Computed values

Q: What does RPBE ΔSCF on r2SCAN+rVV10 geometries give for a surface Rh atom (bonded to 9 Rh, and to O of the adsorbate; 0.1 Å above the adsorbate-free surface's top heavy atom) beside intact adsorbed tBuOH on Rh(111) (clean surface) (adsorption density 1.01 nm⁻²) (remark: its lab check passed, but had no case like this)?
A: The binding energy of the Rh 3d5/2 photoemission line (zero at the Fermi level, calibrated using one measured line) is 306.97 eV and the Rh 3d5/2 binding energy shift relative to the substrate peak is -0.25 eV.

Task: estimate the rev-vdW-DF2//r2SCAN+rVV10 result for the reaction CH3(g) + H* → CH4(g) (abstraction by a radical) at a surface Si atom on H-terminated Si(111) (A = 1.15 nm² per surface cell) (remark: r2SCAN+rVV10 missed its lab check on barriers).
Answer: Ea from the adsorbed state -0.01 eV, transition-state energy relative to the separated reactants -0.12 eV, barrier for the back reaction of the adsorbed products 1.29 eV and overall barrier height, largest energy difference between any state and a later, higher one, counting desorption 0.10 eV

Q: What does r²SCAN give for an O atom (bonded to 2 In and 2 Zn; to 2 In, 1 Ga and 1 Zn without the defect; 3.04 Å from the defect) at an O vacancy holding one H (charge +1; as H on metal; the missing O was bonded to 2 Ga and 1 Zn; nearest metals Ga at 1.7 Å, Zn at 2.1 Å, Ga at 2.8 Å, Zn at 2.9 Å and In at 3.4 Å) in amorphous In-Ga-Zn-O (In:Ga:Zn = 2:1:2) (remark: not checked against measurements; a learned potential made the glass; includes a lasting rearrangement of the glass; without the cell's charged background, about 0.2 eV higher per unit of positive charge; with the core hole its sign may differ)?
A: The O 1s BE shift (initial state only) vs. mean O BE of the defect-free film is -0.44 eV and the ΔEB(O 1s, initial state) with respect to the same site in the defect-free cell is -0.26 eV.

Task: estimate the r2SCAN ΔSCF on r2SCAN+rVV10 geometries result for a Br atom (bonded to Ti, and to Ir of the surface; one of 3 alike) of intact adsorbed TiBr4 on Ir(111) (clean surface) (adsorption density 0.98 nm⁻²) (remark: its lab check passed, but had no case like this).
Answer: binding energy of the Br 3d5/2 photoemission line (zero at the Fermi level, calibrated using one measured line) 68.57 eV

Q: What does HSE06 ΔSCF on r2SCAN+rVV10 geometries give for a Sn atom (in C5H15N2O3Sn; bonded to O and 2 N, and to O of the surface) of the adsorbed product of the step O-SnMe(NMe2)2* + O3 → O-Sn(NMe2)2(OOOMe)* (earlier: SnMe(NMe2)3 binds at O-H and loses NMe2 as HNMe2) on α-cristobalite SiO2(101) with 4.9 single silanols per nm² (coverage 0.61 per nm²) (remark: its lab check passed, but had no case like this; its calibration, in a metal, may not carry over; the product may have lower forms)?
A: The Sn 3d5/2 binding energy (referenced to the vacuum level of the adsorbate-free surface, calibrated to one measured line) is 493.20 eV.

Q: What does r2SCAN-D4//ωB97X-D3(BJ) give for the gas-phase ligand exchange TaH2I3 + AlH3 → TaH3I2 + AlH2I (remark: not checked against measurements; the saddle lies below the separated products)?
A: The H(TS) − H(separated reactants) at 298 K on the singlet (S = 0) surface is -116.5 kJ mol⁻¹.

Task: estimate the r2SCAN molecular dynamics result for the recoil ejection of SiF2(NH2)(NH3) from the surface of a-Si3N4 with NH2 and NH (reconstructed) + 6.9 HF nm⁻² (kick along the outward normal to the group fragment of 1 Si, 2 F, 2 N and 5 H as a whole, which has 1 Si-N bond to the surface and whose Si lies 1.24 Å below the highest atom, 1.16 nm² cell at 0 K, one trajectory after a recoil of 7.98 eV, the departing fragment being the kicked atoms with any ligands that hung on them, less any that have broken away) (remark: may be off, as the trajectory didn't conserve energy well; a learned potential made the glass).
Answer: force opposing the fragment's departure at 13.3 fs 4.19 eV/Å, force opposing the fragment's departure at 29.8 fs 4.17 eV/Å, force opposing the fragment's departure at 49.3 fs 3.83 eV/Å, force opposing the fragment's departure at 79.3 fs 2.43 eV/Å, force opposing the fragment's departure at 147.06 fs 0.18 eV/Å and force opposing the fragment's departure at 243.02 fs 0.14 eV/Å

Q: What does r²SCAN give for an O atom (bonded to 1 In, 1 Ga and 1 Zn; 3.98 Å from the defect) at an O vacancy with one H 4.0 Å away (charge -1; as H on metal; the missing O was bonded to 1 In, 1 Ga and 1 Zn; the metals nearest to the vacant site are Ga at 1.4 Å, In at 1.7 Å, Zn at 2.2 Å, Zn at 3.3 Å and In at 3.5 Å) in InGaZnO4 in the amorphous phase (remark: such values missed their lab check; a learned potential made the glass; metals trap two of the electrons, and in HSE06 such forms are almost never as stable as charge +1)?
A: The C_Q (e²qQ/h) of ¹⁷O is 5.76 MHz and the electric field gradient asymmetry parameter is 0.41.

Q: What does DD-RSH-CAM give for the point defect Ce_Be in wurtzite BeO (remark: not checked against measurements)?
A: The emission FWHM at 300 K for electron capture in charge state +2 is 0.87 eV.

Task: estimate the HSE06 on r2SCAN geometries result for an H atom (neighbours Zn at 1.60 Å (which has 3 O), Zn at 1.67 Å (3 O); nearest O at 2.58 and 2.85 Å) at interstitial H (charge -1; as H on metal; nearest metals Zn at 1.6 Å, Zn at 1.7 Å, Ga at 2.7 Å, Zn at 3.0 Å and Ga at 3.5 Å) in amorphous oxide of Ga and Zn in the atomic ratio 1:2 (remark: such values missed their lab check, which had only other elements; a learned potential made the glass; usually not the lowest form at this charge; includes a lasting rearrangement of the glass).
Answer: ²H QCC (C_Q) 0.069 MHz and electric field gradient asymmetry parameter 0.59

Task: estimate the r2SCAN+rVV10//rev-vdW-DF2 result for the reaction Al(C2H5)3Cl* + NiCl* → Al(C2H5)2Cl* + Ni(C2H5)Cl* on the Al-terminated Ni2Al3(10-11) surface (remark: the same calculation in rev-vdW-DF2 missed its lab check).
Answer: energy barrier measured from the isolated adsorbed reactants 1.15 eV

Task: estimate the r2SCAN-D4/SMD//B3LYP-D4 result for the reaction of H2O with Si(OH)3(CH2SiF3) in water to give Si(OH)3(CH3) and SiF3(OH) (undissociated solutes at 1 mol L⁻¹ in pure water, no explicit solvent molecules) (remark: checked against only a few measurements).
Answer: Gibbs free energy of reaction at 25 °C -87.8 kJ mol⁻¹

Task: estimate the optB88-vdW//rev-vdW-DF2 result for the reaction Si3H8* → SiH3SiH2SiH2* + H* on Si-terminated MnP-type RhSi(011) (axes b < a < c) precovered with 4.4 CH2CHCH2 per nm² (in-plane cell area 1.58 nm²) (remark: the same calculation in rev-vdW-DF2 missed its lab check on clean surfaces' barriers; the layer rearranges into a higher form than its reference, and a lower one may exist).
Answer: barrier height from the adsorbed reactant to the transition state 1.81 eV and transition-state energy relative to the gas-phase reactant 1.20 eV

Task: estimate the HSE06 on r2SCAN geometries result for an O atom (bonded to 3 In and 1 Zn; 2.74 Å from the defect) at an O vacancy holding one H (charge -1; as H on metal; the missing O was bonded to 4 Zn; nearest metals Zn at 1.6 Å, Zn at 1.6 Å, Zn at 1.8 Å, Zn at 2.1 Å and Zn at 3.3 Å) in amorphous oxide of In and Zn in the atomic ratio 1:2 (remark: such values missed their lab check; a learned potential made the glass; it may ionize in a larger cell; metals trap two of the electrons, and in HSE06 such forms are almost never as stable as charge +1).
Answer: C_Q (e²qQ/h) of ¹⁷O -2.36 MHz

Q: What does RPBE//r2SCAN+rVV10 give for the etch step (*Ge)2(*GeF)GeF + Cl(g) → (*Ge)2GeClF + *GeF• (Cl• breaking the Ge-Ge dimer bond) on Ge(100)(2×1)-F, one F atop each dimer atom (surface area of 1.28 nm² per cell) (remark: not checked against measurements; without the halogen atom's spin-orbit coupling)?
A: The reaction energy relative to the separated reactants is -1.87 eV.

Task: estimate the ωB97X-D3(BJ) result for the vapor-phase oxidative addition (OA) step RhCl(CO)2 + GeH4 → RhH(GeH3)Cl(CO)2.
Answer: Ge···H distance for the cleaved bond in the product 2.12 Å, product Mayer bond order for the broken germanium–hydrogen bond 0.16, length of the newly formed Rh–Ge bond in the product 2.40 Å, Mayer bond index for the Rh-Ge bond formed in the product 0.86, length of the newly formed Rh–H bond in the product 1.56 Å and Mayer bond index for the Rh-H bond formed in the product 0.78

Q: What does ωB97M-V//ωB97X-D3(BJ) give for gaseous Ni(OOH)Cl?
A: The multiplicity of the most stable spin state is 3.

Task: estimate the PBEsol ΔSCF on HSE06 geometries result for a Hf atom (bonded to 4 O at 1.92 to 2.27 Å and 1 Si at 2.81 Å; 2.0 Å from the defect's centre; 1.6 Å into the amorphous HfSiO4 from the interface) at an O vacancy (charge 0; 2.8 Å into the amorphous HfSiO4 from the interface) in a stack of HfSiO4/Si(001) (remark: atoms' shifts narrowly missed their lab check; one small model of the interface; includes a wider rearrangement of the stack; atoms move off their sites; without the defect, a final state kept from drawing electrons into an empty level; a final state kept from drawing electrons into an empty level; the frozen core made Hf's shifts 21% too large in test molecules).
Answer: change in the same atom's Hf 4f binding energy on introducing the defect -0.49 eV, Hf 4f core-level shift in the initial-state approximation, with respect to the same atom in the absence of the defect -0.24 eV and contribution of final-state screening to the hafnium 4f XPS shift compared with the same atom without the defect -0.25 eV

Q: What does PBEsol on HSE06 geometries give for the N_O–H_i complex in ferroelectric orthorhombic HfO2 (charge +1, spin 1/2, on the O site with 3 Hf at a mean 2.10 Å, about C1 symmetry, nucleus: O with 3 Hf at 2.08 to 2.18 Å, 1 H at 2.31 Å and 1 N at 2.37 Å, 2.37 Å from the atom with the most spin) (remark: this charge is never the stable one; the electron may be partly the host's own)?
A: The ¹⁷O Fermi contact term is -32.2 MHz, the axial component of the ¹⁷O hyperfine tensor, (A∥ − A_iso)/2 is -37.3 MHz, the electric quadrupole interaction constant eQV_zz/h of O-17 is -2.49 MHz and the atomic spin population (Voronoi partitioning) is 0.238 electrons.

Q: What does LDA on rescaled PBEsol geometries give for a large monolayer-high island on the (110) surface of Cu in Fm-3m, cubic (no reconstruction, equilibrium shape at 0 K from the energies of steps running along [1-10], [1-12] and [001]) (remark: the same calculation in r2SCAN+rVV10 missed its lab check; not converged with the slab's thickness or the k-mesh; sensitive to numerical error, as the lowest step costs so little)?
A: The ratio of maximum to minimum island width is 13.71, the fraction of the island perimeter made up of steps along [1-12] is 2 % and the fraction of the island perimeter made up of steps along [001] is 5 %.

Q: What does r2SCAN ΔSCF give for the Zn_Ga–V_As complex in CuAu-type In0.5Ga0.5As (In and Ga in alternate (001) planes (the real alloy is mostly random), charge 0, atom: As with 1 Zn at 2.39 Å, 1 Ga at 2.45 Å and 2 In at 2.61 Å, 2.4 Å from the defect) (remark: such values missed their lab check; one k-point can split like atoms by about 0.3 eV)?
A: The As 3d XPS chemical shift relative to the defect-free host is -0.24 eV, the initial-state term of ΔEB(As 3d) (defective minus perfect crystal) is -0.28 eV and the ΔEB(As 3d) due to final-state effects (vs. the pristine host) is 0.04 eV.

Q: What does ωB97X-D3(BJ) give for the gas-phase oxygen transfer Ir(EtCp)(CO) + N2O → IrO(EtCp)(CO) + N2?
A: The ΔS of reaction at 1 bar and 298 K is -24.3 J/(mol K) and the zero-point energy correction to the reaction enthalpy is -4.0 kJ mol⁻¹.

Task: estimate the r²SCAN result for a silicon vacancy near the interface between SiO2 and Si0.75Ge0.25(110) strained to the Si lattice (0.8 Å from interface 1 on the Si0.75Ge0.25 side, at a site with 1 O and 3 Si nearest neighbours) (remark: one site in one model; shallow levels aren't counted; includes a wider rearrangement of the stack; a charge may be bound only by the small cell).
Answer: lowest-energy charge state with the Fermi level at the Si0.75Ge0.25 valence band edge 0.00 e and stable charge state at the CBM of Si0.75Ge0.25 -1 e

Q: What does RPBE//rev-vdW-DF2 give for the reaction SiH2Cl2* → SiH2Cl* + Cl* on Ru/Si-terminated CsCl-type RuSi(110) precovered with 2.1 tmm per nm² (0.97 nm² cell, tmm: trimethylenemethane) (remark: the barrier may be far too high, as the path may not begin at the reactant's lowest pose)?
A: The activation energy of the reverse reaction from the separately adsorbed products is 1.26 eV, the transition-state energy relative to the gas-phase reactant is 0.61 eV and the ΔEa,app (covered − clean), with gas-phase reference states is 0.39 eV.